Simulation summary

Within DFT-PBEsol, ZnCd2Te3 (Cmc21) is found to have a formation enthalpy of -0.38 eV atom⁻¹.
Within r²SCAN+rVV10, ZrNiIr (Imma) (remark: doubtful: it includes the strain energy of another functional's geometry) is found to have a formation enthalpy of -0.68 eV atom⁻¹.
Within DFT (LDA), CoNi3B4 (Cm) (remark: doubtful: it includes the strain energy of another functional's geometry) is found to have a formation enthalpy of -0.39 eV atom⁻¹.
K2CaSn2S4 (C2/m) was studied in hybrid DFT (HSE06), where its formation enthalpy equals -1.17 eV atom⁻¹.
Within DFT-PBEsol, Rh2Pt4In7Sn (Pm) is found to have a formation enthalpy of -0.34 eV atom⁻¹.
Ba2Pt2In (C2/c) was studied in PET-MAD-S 1.6 (machine-learned potential), where its formation enthalpy equals -0.87 eV atom⁻¹.
Within hybrid DFT (HSE06), CaIr4Si2 (P42/mnm) (remark: doubtful: it includes the strain energy of another functional's geometry) is found to have a formation enthalpy of -0.75 eV atom⁻¹.
Within DFT-PBEsol, Sn3GeS6SeTe (Cm) is found to have a formation enthalpy of -0.33 eV atom⁻¹.
Within DFT-PBEsol, HfSb3 (Cmcm) is found to have a formation enthalpy of -0.34 eV atom⁻¹.
Within SevenNet-l3i5 (machine-learned potential), Co2NiTe6 (P-31m) (remark: doubtful: it includes the strain energy of another functional's geometry) is found to have a formation enthalpy of -0.24 eV atom⁻¹.
Au2PdSn (I-4m2) was studied in MACE-MPA-0 (machine-learned potential), where its formation enthalpy equals -0.21 eV atom⁻¹.
Within MACE-MPA-0 (machine-learned potential), SrSc4Ni5 (P4/mmm) is found to have a formation enthalpy of -0.37 eV atom⁻¹.
Within hybrid DFT (HSE06), Ba4MgZn3Ge4 (Imm2) (remark: doubtful: it includes the strain energy of another functional's geometry) is found to have a formation enthalpy of -0.53 eV atom⁻¹.
Within DFT (LDA), TaRu3Ge2 (P4/mmm) (remark: doubtful: it includes the strain energy of another functional's geometry) is found to have a formation enthalpy of -0.28 eV atom⁻¹.
Pd7SnP2Te2 (I4/mmm) was studied in hybrid DFT (HSE06) (remark: doubtful: it includes the strain energy of another functional's geometry), where its formation enthalpy equals -0.57 eV atom⁻¹.
Within DFT-PBEsol, Na2In2AsP (P-1) is found to have a formation enthalpy of -0.31 eV atom⁻¹.
Mg2TaPt3 (P4/mmm) was studied in DFT-PBEsol, where its formation enthalpy equals -0.76 eV atom⁻¹.
Within rSCAN, CsRb2Ag3AsP (R3m) is found to have a formation enthalpy of -0.40 eV atom⁻¹.
Ta2NbMo9 (Immm) was studied in DFT (r2SCAN), where its formation enthalpy equals -0.11 eV atom⁻¹.
Rb2TeCl2Br4 (I4/m) was studied in hybrid DFT (HSE06), where its formation enthalpy equals -1.22 eV atom⁻¹.
Within SCAN, Zr8C2SO (C2/m) (remark: doubtful: it includes the strain energy of another functional's geometry) is found to have a formation enthalpy of -1.14 eV atom⁻¹.
Within DFT-PBEsol, YZrAs (I4/mmm) is found to have a formation enthalpy of -1.09 eV atom⁻¹.
Sc2Al3Si2 (C2/m) was studied in hybrid DFT (HSE06), where its formation enthalpy equals -0.56 eV atom⁻¹.
Within SevenNet-0 (machine-learned potential), Ge4SnSiN8 (R3m) is found to have a formation enthalpy of -0.05 eV atom⁻¹.